DFT results

Formula  Symmetry  Case  Method  Remark  Result
Sr5Au2O8  I4/mmm  -  r2SCAN meta-GGA  the crystal is unstable  decomposition energy per O$_2$ released 0.89 eV per molecule
NaAgO$_2$  C2/m, No. 12  -  r2SCAN meta-GGA  the crystal is unstable  decomposition energy per O$_2$ released 0.82 eV per molecule
PtCrO$_4$  I4$_1$md, No. 109  species: O2  r2SCAN meta-GGA  -  decomposition energy per O$_2$ released 1.66 eV per molecule; weight fraction released as O$_2$ in the first step 3.4 %
SrAg$_2$O$_4$  I4$_1$/a, No. 88  -  r2SCAN meta-GGA  -  decomposition energy per O$_2$ released 0.93 eV per molecule; weight fraction released as O$_2$ in the first step 4.4 %
Ba$_2$ScPuO$_6$  Fm$\bar{3}$m, No. 225  -  r2SCAN meta-GGA  -  decomposition energy per O$_2$ released 6.13 eV per molecule; weight fraction released as O$_2$ in the first step 1.2 %
Cs$_3$MnO$_4$  P2$_1$/m, No. 11  -  a search for the first decomposition (r2SCAN+U), in part estimated by learned potentials  -  decomposition energy per O$_2$ released 5.69 eV per molecule; weight fraction released as O$_2$ in the first step 3.1 %
Na$_3$SrBiO$_5$  P$\bar{1}$, No. 2  -  r2SCAN meta-GGA  the crystal is unstable  decomposition energy per O$_2$ released 2.48 eV per molecule
TlBa$_2$TaO$_6$  Fm$\bar{3}$m, No. 225  species: O2, start: crystal  DFT (PBE)  -  decomposition energy per O$_2$ released 1.67 eV per molecule; weight fraction released as O$_2$ in the first step 1.6 %
SrAgO$_2$  Cmcm, No. 63  -  r2SCAN meta-GGA  the crystal is unstable  decomposition energy per O$_2$ released 0.19 eV per molecule
C-type Yb$_2$Si$_2$O$_7$  -  species: O2  r2SCAN meta-GGA  -  decomposition energy per O$_2$ released 8.81 eV per molecule; weight fraction released as O$_2$ in the first step 3.1 %
LiAgO$_2$  C2/m, No. 12  -  r2SCAN meta-GGA  the crystal is unstable  decomposition energy per O$_2$ released -0.92 eV per molecule
double perovskite Sr$_2$MgReO$_6$  -  -  r2SCAN meta-GGA  -  decomposition energy per O$_2$ released 6.23 eV per molecule; weight fraction released as O$_2$ in the first step 10.0 %
Sr$_3$ZnPtO$_6$  R$\bar{3}$c, No. 167  -  r2SCAN meta-GGA  -  decomposition energy per O$_2$ released 3.45 eV per molecule; weight fraction released as O$_2$ in the first step 2.7 %
Cs$_2$NdBiO$_5$  Imma, No. 74  -  r2SCAN meta-GGA  the crystal is unstable  decomposition energy per O$_2$ released -5.23 eV per molecule
TeO$_3$  R$\bar{3}$c, No. 167  species: O2  r2SCAN+rVV10  -  decomposition energy per O$_2$ released 1.31 eV per molecule; weight fraction released as O$_2$ in the first step 6.8 %
double perovskite Ba$_2$InNbO$_6$  -  -  r2SCAN meta-GGA  -  decomposition energy per O$_2$ released 7.15 eV per molecule; weight fraction released as O$_2$ in the first step 4.8 %